Simulation summary

We ran r2SCAN on an O atom (neighbours Ga at 1.94 Å (which has 5 O), In at 2.14 Å (6 O), Zn at 2.14 Å (4 O), In at 2.17 Å (6 O); 4.0 Å from the defect) at an O vacancy holding one H (charge +1; as H on metal; the missing O was bonded to 2 Ga and 1 Zn; nearest metals Ga at 1.7 Å, Ga at 1.7 Å, Zn at 2.6 Å, Ga at 3.5 Å and Zn at 3.5 Å) in amorphous In-Ga-Zn-O (In:Ga:Zn = 2:3:1) (remark: not checked against measurements; a learned potential made the glass; includes a lasting rearrangement of the glass; without the cell's charged background, about 0.2 eV higher per unit of positive charge; with the core hole its sign may differ) and found that its initial-state chemical shift of the O 1s binding energy from its mean in the defect-free film is 0.10 eV and its change in the atom's initial-state O 1s binding energy on introducing the defect is 0.56 eV.

We ran r2SCAN on an O atom (bonded to 1 In, 2 Ga and 1 Zn; 3.93 Å from the defect) at interstitial H (charge -1; as H on metal; nearest metals Ga at 1.6 Å, Zn at 1.8 Å, Ga at 3.1 Å, In at 3.2 Å and Ga at 3.3 Å) in amorphous In-Ga-Zn oxide (In:Ga:Zn = 1:3:2) (remark: not checked against measurements; a learned potential made the glass; usually not the lowest form at this charge; without the cell's charged background, about 0.2 eV higher per unit of positive charge; with the core hole its sign may differ) and found that its initial-state chemical shift of the O 1s binding energy from its mean in the defect-free film is -0.17 eV and its change in the atom's initial-state O 1s binding energy on introducing the defect is -0.13 eV.

When an O atom (bonded to 2 In and 1 Ga; 3.81 Å from the defect) at an O vacancy holding one H (charge -1; as H on metal; the missing O was bonded to 2 Ga; nearest metals Ga at 1.4 Å, Ga at 1.7 Å, Ga at 2.6 Å, In at 2.9 Å and In at 3.5 Å) in a-In-Ga-O (cation ratio In:Ga = 1:2) is calculated with r2SCAN (remark: not checked against measurements; a learned potential made the glass; metals trap two of the electrons, and in HSE06 such forms are almost never as stable as charge +1; without the cell's charged background, about 0.2 eV higher per unit of positive charge; with the core hole its sign may differ), the initial-state chemical shift of the O 1s binding energy from its mean in the defect-free film is -0.23 eV and the change in the atom's initial-state O 1s binding energy on introducing the defect is -0.06 eV.

When an O atom (bonded to 1 Ga and 3 Zn; 3.29 Å from the defect) at interstitial H (charge +1; as a hydroxyl; nearest metals Zn at 2.4 Å, Ga at 2.4 Å, Ga at 2.5 Å, Zn at 2.6 Å and Ga at 2.7 Å) in a-Ga-Zn-O (cation ratio Ga:Zn = 2:1) is calculated with r2SCAN (remark: not checked against measurements; a learned potential made the glass; without the cell's charged background, about 0.2 eV higher per unit of positive charge; with the core hole its sign may differ), the initial-state chemical shift of the O 1s binding energy from its mean in the defect-free film is 0.30 eV and the change in the atom's initial-state O 1s binding energy on introducing the defect is 0.18 eV.

We ran r2SCAN on an O atom (bonded to 3 In; 2.79 Å from the defect) at interstitial H (charge +1; as a hydroxyl; nearest metals In at 2.7 Å, In at 2.7 Å, In at 2.7 Å, In at 3.2 Å and In at 3.8 Å) in In$_2$O$_3$ (amorphous) (remark: not checked against measurements; a learned potential made the glass; the structure isn't a minimum in HSE06; without the cell's charged background, about 0.2 eV higher per unit of positive charge; with the core hole its sign may differ) and found that its initial-state chemical shift of the O 1s binding energy from its mean in the defect-free film is 0.32 eV and its change in the atom's initial-state O 1s binding energy on introducing the defect is 0.15 eV.

When an O atom (neighbours Ga at 1.84 Å (which has 4 O), Ga at 1.91 Å (5 O), Ga at 1.98 Å (5 O)) in a-Ga-Zn-O (cation ratio Ga:Zn = 5:1) (pristine, quenched model 5) is calculated with r2SCAN (remark: not checked against measurements; a learned potential made the glass), the initial-state chemical shift of the O 1s binding energy from its mean in the defect-free film is -0.11 eV.

We ran r2SCAN on an O atom (bonded to 1 Ga and 3 Zn; 3.71 Å from the defect) at an O vacancy with one H 4.8 Å away (charge -1; as H on metal; the missing O was bonded to 1 In and 2 Zn; the metals nearest to the vacant site are In at 1.4 Å, Zn at 2.0 Å, Zn at 2.5 Å, Zn at 3.1 Å and Zn at 3.3 Å) in amorphous In-Ga-Zn-O (In:Ga:Zn = 1:1:2) (remark: not checked against measurements; a learned potential made the glass; metals trap two of the electrons, and in HSE06 such forms are almost never as stable as charge +1; without the cell's charged background, about 0.2 eV higher per unit of positive charge; with the core hole its sign may differ) and found that its initial-state chemical shift of the O 1s binding energy from its mean in the defect-free film is 0.56 eV and its change in the atom's initial-state O 1s binding energy on introducing the defect is 0.01 eV.

When an O atom (bonded to 2 In and 1 Ga; to 3 In and 1 Ga without the defect; 2.55 Å from the defect) at interstitial H (charge -1; as H on metal; nearest metals In at 1.7 Å, In at 2.7 Å, In at 2.9 Å, In at 3.3 Å and In at 3.4 Å) in amorphous In-Ga oxide (In:Ga = 2:1) is calculated with r2SCAN (remark: not checked against measurements; a learned potential made the glass; usually not the lowest form at this charge; includes a lasting rearrangement of the glass; without the cell's charged background, about 0.2 eV higher per unit of positive charge; with the core hole its sign may differ), the initial-state chemical shift of the O 1s binding energy from its mean in the defect-free film is -0.19 eV and the change in the atom's initial-state O 1s binding energy on introducing the defect is -0.17 eV.

We ran r2SCAN on an O atom (bonded to 1 In, 1 Ga and 2 Zn; 3.34 Å from the defect) at interstitial H (charge -1; as a hydroxyl; nearest metals Zn at 2.6 Å, Zn at 2.6 Å, In at 2.6 Å, In at 2.6 Å and Ga at 2.7 Å) in amorphous In-Ga-Zn oxide (In:Ga:Zn = 5:1:3) (remark: not checked against measurements; a learned potential made the glass; metals trap two of the electrons, and in HSE06 such forms are almost never as stable as charge +1; includes a lasting rearrangement of the glass; without the cell's charged background, about 0.2 eV higher per unit of positive charge; with the core hole its sign may differ) and found that its initial-state chemical shift of the O 1s binding energy from its mean in the defect-free film is 0.73 eV and its change in the atom's initial-state O 1s binding energy on introducing the defect is -0.10 eV.

When an O atom (bonded to 2 In and 2 Zn; 3.03 Å from the defect) at interstitial H (charge +1; as a hydroxyl; nearest metals Zn at 2.4 Å, Zn at 2.6 Å, In at 2.7 Å, In at 2.9 Å and In at 2.9 Å) in a-In-Zn-O (cation ratio In:Zn = 2:1) is calculated with r2SCAN (remark: not checked against measurements; a learned potential made the glass; without the cell's charged background, about 0.2 eV higher per unit of positive charge; with the core hole its sign may differ), the initial-state chemical shift of the O 1s binding energy from its mean in the defect-free film is 0.15 eV and the change in the atom's initial-state O 1s binding energy on introducing the defect is 0.12 eV.

We ran r2SCAN on an O atom (bonded to 2 In and 1 Zn; 3.21 Å from the defect) at an O vacancy (charge 0; the missing O was bonded to 4 Zn; nearest metals Zn at 1.5 Å, Zn at 1.6 Å, Zn at 1.7 Å, Zn at 2.9 Å and Zn at 3.2 Å) in amorphous In-Ga-Zn-O (In:Ga:Zn = 5:1:6) (remark: not checked against measurements; a learned potential made the glass; with the core hole its sign may differ) and found that its initial-state chemical shift of the O 1s binding energy from its mean in the defect-free film is -0.51 eV and its change in the atom's initial-state O 1s binding energy on introducing the defect is 0.09 eV.

When an O atom (of a hydroxyl; neighbours Ga at 2.00 Å (which has 6 O), In at 2.14 Å (6 O); H at 0.979 Å; 0.98 Å from the defect) at interstitial H (charge +1; as a hydroxyl; nearest metals Ga at 2.5 Å, In at 2.5 Å, Ga at 2.7 Å, In at 2.7 Å and Ga at 3.0 Å) in a-In-Ga-O (cation ratio In:Ga = 3:1) is calculated with r2SCAN (remark: not checked against measurements; a learned potential made the glass; includes a lasting rearrangement of the glass; without the cell's charged background, about 0.2 eV higher per unit of positive charge; with the core hole its sign may differ), the initial-state chemical shift of the O 1s binding energy from its mean in the defect-free film is 0.68 eV and the change in the atom's initial-state O 1s binding energy on introducing the defect is 0.83 eV.

When an O atom (bonded to 2 Ga and 1 Zn; 3.96 Å from the defect) at interstitial H (charge +1; as a hydroxyl; nearest metals Zn at 2.4 Å, Ga at 2.4 Å, Zn at 2.4 Å, Ga at 2.6 Å and Zn at 3.0 Å) in a-Ga-Zn-O (cation ratio Ga:Zn = 1:1) is calculated with r2SCAN (remark: not checked against measurements; a learned potential made the glass; without the cell's charged background, about 0.2 eV higher per unit of positive charge; with the core hole its sign may differ), the initial-state chemical shift of the O 1s binding energy from its mean in the defect-free film is 0.01 eV and the change in the atom's initial-state O 1s binding energy on introducing the defect is 0.07 eV.

When an O atom (bonded to 1 Ga and 3 Zn; 2.99 Å from the defect) at interstitial H (charge -1; as a hydroxyl; nearest metals Zn at 2.4 Å, Zn at 2.6 Å, Zn at 2.7 Å, Zn at 2.7 Å and Zn at 2.7 Å) in amorphous Ga-Zn oxide (Ga:Zn = 1:5) is calculated with r2SCAN (remark: not checked against measurements; a learned potential made the glass; metals trap two of the electrons, and in HSE06 such forms are almost never as stable as charge +1; includes a lasting rearrangement of the glass; without the cell's charged background, about 0.2 eV higher per unit of positive charge; with the core hole its sign may differ), the initial-state chemical shift of the O 1s binding energy from its mean in the defect-free film is -0.14 eV and the change in the atom's initial-state O 1s binding energy on introducing the defect is -0.37 eV.

When an O atom (bonded to 1 In and 1 Ga; 2.79 Å from the defect) at an O vacancy holding one H (charge +1; as H on metal; the missing O was bonded to 4 Ga; nearest metals Ga at 1.9 Å, Ga at 2.2 Å, Ga at 2.3 Å, Ga at 2.5 Å and Ga at 3.3 Å) in amorphous In-Ga oxide (In:Ga = 1:5) is calculated with r2SCAN (remark: not checked against measurements; a learned potential made the glass; without the cell's charged background, about 0.2 eV higher per unit of positive charge; with the core hole its sign may differ), the initial-state chemical shift of the O 1s binding energy from its mean in the defect-free film is -0.68 eV and the change in the atom's initial-state O 1s binding energy on introducing the defect is -0.23 eV.

When an O atom (bonded to 3 In and 1 Ga; 3.58 Å from the defect) at an O vacancy with one H 2.2 Å away (charge -1; as H on metal; the missing O was bonded to 4 In; the metals nearest to the vacant site are In at 1.8 Å, In at 2.0 Å, In at 2.4 Å, In at 2.6 Å and In at 3.7 Å) in amorphous In-Ga-Zn oxide (In:Ga:Zn = 3:1:1) is calculated with r2SCAN (remark: not checked against measurements; a learned potential made the glass; it may ionize in a larger cell; metals trap two of the electrons, and in HSE06 such forms are almost never as stable as charge +1; without the cell's charged background, about 0.2 eV higher per unit of positive charge; with the core hole its sign may differ), the initial-state chemical shift of the O 1s binding energy from its mean in the defect-free film is 0.22 eV and the change in the atom's initial-state O 1s binding energy on introducing the defect is -0.03 eV.

We ran r2SCAN on an O atom (bonded to 2 In and 1 Ga; 3.06 Å from the defect) at interstitial H (charge -1; as H on metal; nearest metals Zn at 1.7 Å, In at 1.8 Å, Ga at 2.8 Å, Ga at 2.9 Å and Ga at 3.4 Å) in amorphous In-Ga-Zn oxide (In:Ga:Zn = 1:4:1) (remark: not checked against measurements; a learned potential made the glass; usually not the lowest form at this charge; without the cell's charged background, about 0.2 eV higher per unit of positive charge; with the core hole its sign may differ) and found that its initial-state chemical shift of the O 1s binding energy from its mean in the defect-free film is 0.03 eV and its change in the atom's initial-state O 1s binding energy on introducing the defect is -0.09 eV.

We ran r2SCAN on an O atom (bonded to 4 Zn; 3.35 Å from the defect) at an O vacancy holding two H (charge 0; as two H on metals; the missing O was bonded to 1 In and 3 Zn; nearest metals Zn at 1.8 Å, In at 1.8 Å, Zn at 2.2 Å, Zn at 2.7 Å and In at 3.2 Å) in a-In-Zn-O (cation ratio In:Zn = 1:2) (remark: not checked against measurements; a learned potential made the glass; with the core hole its sign may differ) and found that its initial-state chemical shift of the O 1s binding energy from its mean in the defect-free film is 0.21 eV and its change in the atom's initial-state O 1s binding energy on introducing the defect is -0.08 eV.

We ran r2SCAN on an O atom (bonded to 3 In and 1 Zn; 3.24 Å from the defect) at an O vacancy holding one H (charge +1; as H on metal; the missing O was bonded to 1 In, 1 Ga and 1 Zn; nearest metals Ga at 1.8 Å, Zn at 1.9 Å, In at 2.3 Å, Ga at 3.2 Å and Ga at 3.5 Å) in amorphous In-Ga-Zn-O (In:Ga:Zn = 3:2:1) (remark: not checked against measurements; a learned potential made the glass; without the cell's charged background, about 0.2 eV higher per unit of positive charge; with the core hole its sign may differ) and found that its initial-state chemical shift of the O 1s binding energy from its mean in the defect-free film is 0.41 eV and its change in the atom's initial-state O 1s binding energy on introducing the defect is 0.03 eV.

We ran r2SCAN on an O atom (bonded to 1 In, 2 Ga and 1 Zn; 2.86 Å from the defect) at an O vacancy holding one H (charge +1; as H on metal; the missing O was bonded to 2 Ga and 1 Zn; nearest metals Ga at 1.8 Å, Ga at 1.8 Å, Zn at 2.6 Å, Zn at 3.2 Å and Ga at 3.4 Å) in amorphous In-Ga-Zn oxide (In:Ga:Zn = 1:3:6) (remark: not checked against measurements; a learned potential made the glass; without the cell's charged background, about 0.2 eV higher per unit of positive charge; with the core hole its sign may differ) and found that its initial-state chemical shift of the O 1s binding energy from its mean in the defect-free film is -0.11 eV and its change in the atom's initial-state O 1s binding energy on introducing the defect is 0.08 eV.

We ran r2SCAN on an O atom (bonded to 2 In and 2 Zn; 3.75 Å from the defect) at an O vacancy (charge 0; the missing O was bonded to 4 Zn; nearest metals Zn at 1.6 Å, Zn at 1.9 Å, Zn at 1.9 Å, Zn at 3.0 Å and In at 3.6 Å) in amorphous In-Ga-Zn-O (In:Ga:Zn = 1:1:4) (remark: not checked against measurements; a learned potential made the glass; with the core hole its sign may differ) and found that its initial-state chemical shift of the O 1s binding energy from its mean in the defect-free film is -0.27 eV and its change in the atom's initial-state O 1s binding energy on introducing the defect is -0.20 eV.

We ran r2SCAN on an O atom (bonded to 3 Ga; 3.00 Å from the defect) at an O vacancy (charge 0; the missing O was bonded to 3 Ga; nearest metals Ga at 1.6 Å, Ga at 1.8 Å, Ga at 2.1 Å, Ga at 3.1 Å and Ga at 3.3 Å) in amorphous Ga2O3 (remark: not checked against measurements; a learned potential made the glass; with the core hole its sign may differ) and found that its initial-state chemical shift of the O 1s binding energy from its mean in the defect-free film is 0.13 eV and its change in the atom's initial-state O 1s binding energy on introducing the defect is -0.27 eV.

We ran r2SCAN on an O atom (bonded to 1 Ga and 3 Zn; 2.79 Å from the defect) at interstitial H (charge -1; as H on metal; nearest metals Zn at 1.7 Å, Ga at 1.7 Å, Ga at 2.7 Å, Zn at 2.8 Å and Zn at 3.1 Å) in a-Ga-Zn-O (cation ratio Ga:Zn = 1:2) (remark: not checked against measurements; a learned potential made the glass; usually not the lowest form at this charge; without the cell's charged background, about 0.2 eV higher per unit of positive charge; with the core hole its sign may differ) and found that its initial-state chemical shift of the O 1s binding energy from its mean in the defect-free film is 0.37 eV and its change in the atom's initial-state O 1s binding energy on introducing the defect is -0.20 eV.

We ran r2SCAN on an O atom (bonded to 4 In; 3.15 Å from the defect) at an O vacancy (charge 0; the missing O was bonded to 2 In and 1 Ga; nearest metals Ga at 1.6 Å, In at 2.0 Å, In at 2.3 Å, In at 3.6 Å and In at 3.7 Å) in a-In-Ga-O (cation ratio In:Ga = 1:1) (remark: not checked against measurements; a learned potential made the glass; with the core hole its sign may differ) and found that its initial-state chemical shift of the O 1s binding energy from its mean in the defect-free film is 0.54 eV and its change in the atom's initial-state O 1s binding energy on introducing the defect is 0.10 eV.

We ran r2SCAN on an O atom (bonded to 1 In and 3 Zn; 2.99 Å from the defect) at an O vacancy holding one H (charge +1; as H on metal; the missing O was bonded to 1 In and 2 Zn; nearest metals Zn at 1.7 Å, Zn at 1.9 Å, In at 2.2 Å, Zn at 3.3 Å and Zn at 3.5 Å) in amorphous In-Zn oxide (In:Zn = 1:1) (remark: not checked against measurements; a learned potential made the glass; without the cell's charged background, about 0.2 eV higher per unit of positive charge; with the core hole its sign may differ) and found that its initial-state chemical shift of the O 1s binding energy from its mean in the defect-free film is 0.03 eV and its change in the atom's initial-state O 1s binding energy on introducing the defect is 0.22 eV.

We ran r2SCAN on an O atom (bonded to 3 In and 1 Zn; 2.56 Å from the defect) at interstitial H (charge -1; as H on metal; nearest metals Zn at 1.6 Å, In at 2.1 Å, In at 2.6 Å, In at 3.0 Å and In at 3.4 Å) in amorphous In-Ga-Zn-O (In:Ga:Zn = 2:1:2) (remark: not checked against measurements; a learned potential made the glass; usually not the lowest form at this charge; without the cell's charged background, about 0.2 eV higher per unit of positive charge; with the core hole its sign may differ) and found that its initial-state chemical shift of the O 1s binding energy from its mean in the defect-free film is -0.05 eV and its change in the atom's initial-state O 1s binding energy on introducing the defect is -0.28 eV.

We ran r2SCAN on an O atom (bonded to 1 In, 1 Ga and 1 Zn; 3.30 Å from the defect) at an O vacancy (charge +2; the missing O was bonded to 1 In, 1 Ga and 2 Zn; nearest metals Zn at 2.2 Å, Zn at 2.4 Å, Ga at 2.5 Å, In at 2.6 Å and Ga at 3.5 Å) in InGaZnO$_4$ (amorphous) (remark: not checked against measurements; a learned potential made the glass; without the cell's charged background, about 0.2 eV higher per unit of positive charge; with the core hole its sign may differ) and found that its initial-state chemical shift of the O 1s binding energy from its mean in the defect-free film is 0.29 eV and its change in the atom's initial-state O 1s binding energy on introducing the defect is 0.11 eV.

We ran r2SCAN on an O atom (bonded to 4 Zn; 3.07 Å from the defect) at an O vacancy holding two H (charge +2; as one H on metal and a hydroxyl; the missing O was bonded to 2 In and 2 Zn; nearest metals In at 2.1 Å, In at 2.2 Å, Zn at 2.6 Å, Zn at 3.1 Å and Zn at 3.2 Å) in amorphous In-Ga-Zn-O (In:Ga:Zn = 2:1:3) (remark: not checked against measurements; a learned potential made the glass; without the cell's charged background, about 0.2 eV higher per unit of positive charge; with the core hole its sign may differ) and found that its initial-state chemical shift of the O 1s binding energy from its mean in the defect-free film is 0.74 eV and its change in the atom's initial-state O 1s binding energy on introducing the defect is 0.28 eV.

When an O atom (neighbours Zn at 1.91 Å (which has 4 O), In at 2.07 Å (5 O), In at 2.15 Å (4 O); 3.46 Å from the defect) at an O vacancy (charge 0; the missing O was bonded to 3 In and 1 Zn; nearest metals In at 1.9 Å, In at 2.2 Å, Zn at 2.5 Å, In at 2.6 Å and Ga at 3.2 Å) in amorphous In-Ga-Zn-O (In:Ga:Zn = 4:1:1) is calculated with r2SCAN (remark: not checked against measurements; a learned potential made the glass; with the core hole its sign may differ), the initial-state chemical shift of the O 1s binding energy from its mean in the defect-free film is -0.40 eV and the change in the atom's initial-state O 1s binding energy on introducing the defect is -0.74 eV.

We ran r2SCAN on an O atom (bonded to 3 In; 2.74 Å from the defect) at interstitial H (charge -1; as H on metal; nearest metals In at 1.8 Å, In at 2.1 Å, In at 2.8 Å, In at 3.1 Å and In at 3.2 Å) in a-In-Zn-O (cation ratio In:Zn = 5:1) (remark: not checked against measurements; a learned potential made the glass; usually not the lowest form at this charge; without the cell's charged background, about 0.2 eV higher per unit of positive charge; with the core hole its sign may differ) and found that its initial-state chemical shift of the O 1s binding energy from its mean in the defect-free film is -0.26 eV and its change in the atom's initial-state O 1s binding energy on introducing the defect is -0.17 eV.

We ran r2SCAN on an O atom (bonded to 2 In and 2 Zn; to 2 In and 1 Zn without the defect; 3.45 Å from the defect) at interstitial H (charge -1; as a hydroxyl; nearest metals Zn at 2.5 Å, Zn at 2.5 Å, Zn at 2.5 Å, Zn at 2.6 Å and Zn at 3.1 Å) in a-In-Zn-O (cation ratio In:Zn = 1:5) (remark: not checked against measurements; a learned potential made the glass; it may ionize in a larger cell; metals trap two of the electrons, and in HSE06 such forms are almost never as stable as charge +1; without the cell's charged background, about 0.2 eV higher per unit of positive charge; with the core hole its sign may differ) and found that its initial-state chemical shift of the O 1s binding energy from its mean in the defect-free film is -0.33 eV and its change in the atom's initial-state O 1s binding energy on introducing the defect is -0.05 eV.

We ran r2SCAN on an O atom (bonded to 2 In, 1 Ga and 1 Zn; to 2 In and 1 Ga without the defect; 2.52 Å from the defect) at an O vacancy with one H 2.1 Å away (charge -1; as H on metal; the missing O was bonded to 2 Ga and 1 Zn; the metals nearest to the vacant site are Ga at 1.6 Å, Zn at 1.9 Å, Ga at 1.9 Å, Ga at 2.7 Å and Zn at 3.4 Å) in amorphous In-Ga-Zn oxide (In:Ga:Zn = 2:1:1) (remark: not checked against measurements; a learned potential made the glass; it may ionize in a larger cell; metals trap two of the electrons, and in HSE06 such forms are almost never as stable as charge +1; without the cell's charged background, about 0.2 eV higher per unit of positive charge; with the core hole its sign may differ) and found that its initial-state chemical shift of the O 1s binding energy from its mean in the defect-free film is -0.45 eV and its change in the atom's initial-state O 1s binding energy on introducing the defect is 0.18 eV.